Simulation summary

| compound | space group | system | functional | relaxation volume difference ΔΩ_rel (pair minus sum of isolated defects) [Å3] | largest displacement among the host lattice atoms [angstrom] | N Bader charge [e] | nearest N–Cu separation [angstrom] | O Bader charge [e] | nearest O–Cu separation [angstrom] |
|---|---|---|---|---|---|---|---|---|---|
| Cu | Fm-3m | N-O pair (interstitial N and interstitial O), 108-site supercell, 3.71 Å apart, sharing 1 host neighbour, N beside 6 Cu, O beside 6 Cu | r2SCAN | 0.3 | 0.24 | -1.20 | 1.84 | -1.14 | 1.87 |